Simulation summary

Compound  Case  Theory  Remark  Mean polar angle of the tail axes w.r.t. the surface normal [degrees]
bare tetragonal SrTiO3(001), SrO-ended  ordered monolayer of the phosphonic acid C4H11O3P (R-PO(OH)2 → RPO3H* + H*, R = butyl, H* on a surface anion), 2.2 molecules per nm², 2 per cell  rev-vdW-DF2  this kind of calculation missed its lab check; such tilts were far too large; protons moved, so the layer isn't quite the equation's product; includes a rearrangement of the surface  94.5
adsorbate-free RuO$_{2}$(110)  ordered monolayer of the thiol C12H26S (R-SH → RS* + H*, R = dodecyl, H* on a surface anion), 3.4 molecules per nm², 2 per cell  rev-vdW-DF2  this kind of calculation missed its lab check; r2SCAN+rVV10's magnetism here may be an artefact; such tilts were far too large; without spin, though the layer may be magnetic  52.5
Al$_{2}$O$_{3}$(1$\bar{1}$02) (α phase, clean surface)  ordered monolayer of the phosphonic acid C10H6F17O3P (R-PO(OH)2 → RPO3H* + H*, R = 1H,1H,2H,2H-perfluorodecyl, H* on a surface anion), 3.08 molecules per nm², 3 per cell  rev-vdW-DF2  this kind of calculation missed its lab check; such tilts were far too large; protons moved, so the layer isn't quite the equation's product  38
($\bar{1}$11) face of bare monoclinic ZrO$_{2}$  ordered monolayer of the phosphonic acid C12H11O3P (R-PO(OH)2 → RPO3H* + H*, R = biphenyl-4-yl, H* on a surface anion), 4.51 molecules per nm², 2 per cell  rev-vdW-DF2  this kind of calculation missed its lab check; such tilts were far too large; a proton has passed between the heads, so the equation gives their average form  23.5